Calculated properties

CsCl-type PdSc, neutral vacancy on the scandium sublattice / GGA-PBEsol / change of the net moment by a vacancy: 0.00 μB
CuGaTeSe (I212121), neutral Te vacancy / r2SCAN+rVV10 / change of the net moment by a vacancy: 0.00 μB
Fe₂Pd₅ (C2/c), neutral vacancy on the iron sublattice / r2SCAN meta-GGA / change of the net moment by a vacancy: -2.93 μB
Ba3Ti3O6(BO3)2 (P-62m), neutral O vacancy / r2SCAN meta-GGA / change of the net moment by a vacancy: 0.00 μB
CrSO₄·3H₂O (Cc), neutral vacancy on the oxygen sublattice / r2SCAN+U / change of the net moment by a vacancy: 0.00 μB
Ba2GeSe4 (P21/m), neutral Se vacancy / r2SCAN+rVV10 / change of the net moment by a vacancy: 0.00 μB
ordered Ga₀.₅Al₀.₅Sb (P4̄m2), neutral vacancy on the gallium sublattice / r2SCAN meta-GGA / change of the net moment by a vacancy: 1.04 μB
Bi₃LiO₉Si₂ (P2₁/c), neutral vacancy on the silicon sublattice / r2SCAN meta-GGA / change of the net moment by a vacancy: 2 μB
FeLiO₂ (P4₁2₁2), neutral vacancy on the oxygen sublattice / r2SCAN+U / change of the net moment by a vacancy: 0.00 μB
B₃Ba₄N₆Na (Im3̄m), neutral vacancy on the nitrogen sublattice / r2SCAN meta-GGA / change of the net moment by a vacancy: 1 μB
AuI (P4₂/ncm), neutral vacancy on the iodine sublattice / r2SCAN+rVV10 / change of the net moment by a vacancy: 0.00 μB
CoNi₂Ta (Amm2), neutral vacancy on the nickel sublattice / r2SCAN meta-GGA / change of the net moment by a vacancy: 0.00 μB
As₃SbTe₆ (Cm), neutral vacancy on the antimony sublattice / r2SCAN+rVV10 / change of the net moment by a vacancy: 0.00 μB
Al2GeTe (I-42d), neutral Al vacancy / r2SCAN+rVV10 / change of the net moment by a vacancy: 1 μB
bilayer ruthenate Ca₃O₇Ru₂, neutral vacancy on the oxygen sublattice / r2SCAN meta-GGA / change of the net moment by a vacancy: 0.00 μB
CaHfO₇Si₂ (C2), neutral vacancy on the oxygen sublattice / r2SCAN meta-GGA / change of the net moment by a vacancy: 0.00 μB
CdGeN₂ (Pna2₁), neutral vacancy on the nitrogen sublattice / r2SCAN meta-GGA (remark: unsure) / change of the net moment by a vacancy: 0.00 μB
Sr3In2(AsO4)4 (P21/c), neutral O vacancy / HSE06 hybrid DFT / change of the net moment by a vacancy: 0.00 μB
CuZn2InSe4 (I-42m), neutral Zn vacancy / r2SCAN meta-GGA / change of the net moment by a vacancy: 0.00 μB
O₆PbSnTi₂ (Amm2), neutral vacancy on the lead sublattice / r2SCAN meta-GGA / change of the net moment by a vacancy: 0.00 μB
Ca5MnO6 (C2/m), neutral O vacancy / r2SCANh / change of the net moment by a vacancy: 0.00 μB
CuHf6N4 (P-3m1), neutral N vacancy / r2SCAN meta-GGA / change of the net moment by a vacancy: 0.00 μB
FeIrO₄ (I4₁md), neutral vacancy on the oxygen sublattice / r2SCAN meta-GGA / change of the net moment by a vacancy: 0.03 μB
TbBiSe3 (R3m), neutral Se vacancy / r2SCAN+rVV10 (remark: 4f moments left out) / change of the net moment by a vacancy: 0.00 μB
S₃TaTl (Pnma), neutral vacancy on the sulfur sublattice / r2SCAN meta-GGA / change of the net moment by a vacancy: 0.49 μB
Mg₃O₈V₂ (Cmce), neutral vacancy on the oxygen sublattice / r2SCAN meta-GGA / change of the net moment by a vacancy: 0.00 μB
SbTbTe (P4/nmm), neutral vacancy on the tellurium sublattice / r2SCAN+rVV10 (remark: 4f moments left out) / change of the net moment by a vacancy: 0.00 μB
Au₅Nd₄Zn₃ (Pm), neutral vacancy on the zinc sublattice / r2SCAN meta-GGA (remark: 4f moments left out) / change of the net moment by a vacancy: 0.00 μB
Al₄Au₃Zr₂ (Cmce), neutral vacancy on the zirconium sublattice / r2SCAN meta-GGA / change of the net moment by a vacancy: 0.00 μB
orthorhombic perovskite BiInO₃ (Pna2₁), neutral vacancy on the oxygen sublattice / r2SCAN meta-GGA / change of the net moment by a vacancy: 0.00 μB
rock-salt HgTe, neutral vacancy on the mercury sublattice / r2SCAN+rVV10 / change of the net moment by a vacancy: 0.00 μB
AlGeTe₃ (P3̄1m), neutral vacancy on the tellurium sublattice / r2SCAN+rVV10 / change of the net moment by a vacancy: 0.00 μB